Relaxed structures from a DFT study of a free-standing 0.51 nm thick (100) film of ScAl (Pm-3m); 3 atomic layers, both faces Al-terminated

They can include metastable forms, forms that only their symmetry keeps from distorting, and reference structures, such as a clean host or a free molecule. Many lattices were held, and may come from another functional.

A film (2 Al and 1 Sc atoms), relaxed in PBEsol:
3
Lattice="3.3735 0 0 0 3.3735 0 0 0 18.4" pbc="T T F"
Al 0 0 7.654
Sc 1.687 1.687 9.2
Al 0 0 10.746

A film (2 Al and 1 Sc atoms), relaxed in r2SCAN:
3
Lattice="3.3735 0 0 0 3.3735 0 0 0 18.4" pbc="T T F"
Al 0 0 7.629
Sc 1.687 1.687 9.2
Al 0 0 10.771
